Simulation summary

zinc-blende GaSb, Sb on the Ga site, charge 0, atom: Ga with 4 Sb at 2.65 Å, 4.4 Å from the defect by HSE06 ΔSCF on r2SCAN geometries (remark: such values missed their lab check, which had only other elements; one k-point can split like atoms by about 0.3 eV) → change in gallium 2p binding energy from its perfect-crystal value 0.06 eV